Simulation summary

revTPSS run on trigonal Ga2NP (P3m1, No. 156), -2% biaxial strain in the (0001) plane finished: DOS within ~0.2 eV of EF = 0.092 states/eV per atom
DFT-LDA run on tetragonal Ti4CoNiCu2 (P4mm, No. 99) finished: DOS within ~0.2 eV of EF = 1.017 states/eV per atom, spin polarisation near the Fermi level = -14.64 %, maximum site-projected spin moment = 0.602 Bohr magnetons
DFT (PBEsol) run on monoclinic Pd2NiPtGe4 (Pm, No. 6) finished: DOS within ~0.2 eV of EF = 0.284 states/eV per atom
DFT-LDA run on rhombohedral AgAl (R-3m, No. 166), -1.2% biaxial strain in the (0001) plane finished: DOS within ~0.2 eV of EF = 0.302 states/eV per atom, average Fermi velocity = 9.996 10⁵ m/s, strain energy = 2.909 meV/atom, mean in-plane stress (negative in compression) = -2.578 GPa